Formula; Symmetry; Theory; Electron-phonon resistivity at 300 K [μΩ cm]
Cu1 Pt7; Fm-3m, cubic; DFT (r2SCAN); 10.0
LuNi2 Laves phase; Fd-3m, cubic; DFT (PBEsol); 23.5